[r²SCAN+rVV10] AlSbO3 [No. 148]: splitting of the top two valence bands = 1.13 eV
[r²SCAN+rVV10] SnSbS2Br [No. 11]: splitting of the top two valence bands = 0.38 eV